DFT results

an isolated pair of neutral Ge and Sr atoms, lowest electronic state found, head-on collision, by centre-of-mass energy; scalar-relativistic Hartree-Fock (remark: not checked against measurements); distance of closest approach (at 1000 eV): 0.614 Å; distance of closest approach (at 3000 eV): 0.4301 Å
bare Al(111) surface, N atom (in C2H6N; bonded to 2 C, and to Al of the surface) of the adsorbed product of the step Hf(NMe2)4 → Hf(NMe2)3* + NMe2*, coverage 0.91 per nm²; RPBE ΔSCF on r2SCAN+rVV10 geometries (remark: not checked against measurements; the product may have lower forms); core-level N 1s binding-energy shift (relative to N bonded to 2 C and Hf in gaseous Hf(NMe2)4, after adding the adsorbate-free surface's work function): -1.29 eV
zinc-blende GaSb [F-43m], Mg on Ga's site, charge -1, no free-carrier scattering; HSE06 (partly with r2SCAN force constants) + T-matrix and Boltzmann transport (remark: the same calculation in r2SCAN missed its lab check on dopants that give free carriers; the defect's scattering is probably a little low); lattice thermal conductivity at 300 K (1e17 defects/cm³): 40.8 W/(m K); lattice thermal conductivity at 300 K (1e18 defects/cm³): 40.4 W/(m K); lattice thermal conductivity at 300 K (1e19 defects/cm³): 37.5 W/(m K); lattice thermal conductivity at 300 K (1e20 defects/cm³): 25.2 W/(m K); lattice thermal conductivity at 300 K (1e21 defects/cm³): 10.4 W/(m K)
amorphous HfO2 with 6.7 OH per nm², reaction SiMe(NMe2)3 → SiMe(NMe2)2* + NMe2* (SiMe(NMe2)3 = tris(dimethylamino)(methyl)silane), 1.19 nm² cell, gas at 10 Pa; transition-state theory on r2SCAN+rVV10 (remark: this method missed its lab check on sticking probabilities; one patch of a glass that a learned potential made; with estimated vibrations); log10 of the prefactor of the reaction from the adsorbed state in s⁻¹ (250 °C): 11.5; log10 of the rate constant of the reaction from the adsorbed state in s⁻¹ (250 °C): -3.6
a-InGaZnO (In:Ga:Zn = 3:1:1), O atom (neighbours In at 2.12 Å (which has 4 O), In at 2.21 Å (6 O), In at 2.26 Å (5 O), In at 2.27 Å (6 O); 2.7 Å from the defect) at an O vacancy holding one H (charge 0; as H on metal; the missing O was bonded to 3 In; nearest metals In at 2.0 Å, In at 2.1 Å, In at 2.1 Å, Ga at 3.5 Å and In at 3.8 Å); DFT (r2SCAN) (remark: not checked against measurements; a learned potential made the glass; it may ionize in a larger cell; this form is never the stable one in HSE06); isotropic ¹⁷O hyperfine coupling: -59.9 MHz; principal ¹⁷O hyperfine value (smallest in size): -50.1 MHz; principal ¹⁷O hyperfine value (middle in size): -50.4 MHz; principal ¹⁷O hyperfine value (largest in size): -79.1 MHz
2×1-reconstructed Si(001) with all other surface sites terminated by Cl, reaction In(CH3)3(g) → In(CH3)2* + CH3* (dissociative adsorption) at the two atoms of one dimer (bare Si and bare Si), 2.36 nm² cell; rev-vdW-DF2//r2SCAN+rVV10 (remark: not checked against measurements); reaction energy (from the separated reactants to the product): -3.29 eV
CH<sub>3</sub>CH<sub>2</sub>I/Ir(111); detailed balance with unit sticking on rev-vdW-DF2 (remark: this method missed its lab check on binding energies); log10 of the desorption rate constant in s⁻¹ (200 °C): 4.3; log10 of the desorption rate constant in s⁻¹ (300 °C): 6.4; log10 of the desorption rate constant in s⁻¹ (400 °C): 7.8
clean (10-10) face of GaN, reaction SiH4(g) → SiH3* + H* (dissociative adsorption; SiH3 goes to the N atom and H to the Ga atom) at two bonded surface atoms (bare Ga and bare N), 1.32 nm² cell; HSE06-D3(BJ)//r2SCAN+rVV10 (remark: not checked against measurements); adsorption energy before reaction (negative if bound): -0.57 eV; reaction energy (from the separated reactants to the product): -2.66 eV
amorphous InGaZnO<sub>4</sub>, Zn atom (neighbours O at 1.85, 1.89 and 1.93 Å; nearest metal Ga at 3.00 Å; 3.32 Å from the defect) at an O vacancy (charge +2; the missing O was bonded to 1 Ga and 2 Zn; nearest metals Zn at 1.9 Å, Ga at 2.1 Å, Zn at 2.6 Å, Zn at 2.8 Å and Zn at 3.3 Å); LAK on r2SCAN geometries (remark: such values missed their lab check; a learned potential made the glass); quadrupole coupling C_Q of ⁶⁷Zn: 46.8 MHz; field-gradient asymmetry η: 0.44
β-Si3N4(0001) with 6.0 OH and 6.0 NH per nm², ordered monolayer of the silanetriol C11H26O4Si (O-H* + R-Si(OH)3 → O-Si(OH)2R* + H2O, R = 11-hydroxyundecyl), 4 molecules per nm², 2 per cell; r2SCAN+rVV10 on rev-vdW-DF2 geometries (remark: not checked against measurements; the silanes aren't cross-linked); reaction energy per molecule (from the uncoated surface and the gas, negative if favourable): -1.27 eV
Ta(NH)Br<sub>2</sub>* → TaBr<sub>2</sub>* + NH* on the N-terminated ε-TaN(10-11) surface; rev-vdW-DF2 (remark: this method missed its lab check; the saddle has no imaginary mode on a rigid slab); activation barrier from the adsorbed reactant: 1.02 eV
a-Ga-Zn-O (cation ratio Ga:Zn = 1:5), O atom (bonded to 1 Ga and 3 Zn at 1.83 to 2.30 Å), defect-free, quenched sample 1; HSE06 on r2SCAN geometries (remark: such values missed their lab check; a learned potential made the glass); quadrupole coupling C_Q of ¹⁷O: 2.62 MHz